Computed values

According to r²SCAN, Sn2In2AuSb (P2/c, no. 13) (2 + 2 superlattice) has an average distance from In to its 3 nearest neighbors of 2.944 Å and an average distance from Sn to its 3 nearest neighbors of 2.960 Å.